First-principles data

reaction MoHCp2* → MoH(Cp)* + (Cp)* on Mo(111) by harmonic transition-state theory on rev-vdW-DF2 (remark: this method missed its lab check on barriers; the barrier may be too low, as DFT didn't follow the whole path; the barrier may be far too high, as the path may not begin at the reactant's lowest pose) -> log10 of the forward rate constant in s⁻¹ (200 °C) 6.9, log10 of the forward rate constant in s⁻¹ (300 °C) 7.8, log10 of the forward rate constant in s⁻¹ (400 °C) 8.5, log10 of the backward rate constant in s⁻¹ (300 °C, per site at unit coverages) 1.8
reaction Ru(tmm)* → Ru(CH2C(CH)CH2)* + H* on Ru(0001) precovered with 11.8 O per nm², 1.02 nm² cell, tmm: trimethylenemethane by harmonic transition-state theory on optB88-vdW//rev-vdW-DF2 (remark: the same calculation in rev-vdW-DF2 missed its lab check on clean surfaces' barriers; the layer rearranges into a higher form than its reference, and a lower one may exist) -> log10 of the forward rate constant in s⁻¹ (200 °C) -5.6, log10 of the forward rate constant in s⁻¹ (300 °C) -2.4, log10 of the forward rate constant in s⁻¹ (400 °C) -0.2, log10 of the backward rate constant in s⁻¹ (300 °C, per site at unit coverages) 7.2